First-principles data

| compound | symmetry | system | functional | result |
|---|---|---|---|---|
| WMoS4 | P-6m2, #187 | biaxially strained by +2% in the (0001) plane | PBE+D3(BJ) | energy relative to the unstrained cell 11.65 meV/atom; mean in-plane stress, positive in tension 5.441 GPa |
| MgZn4S5 | R3m, #160 | biaxially strained by +1% in the (0001) plane | GGA-PBE | strain normal to the (0001) plane -0.606 % |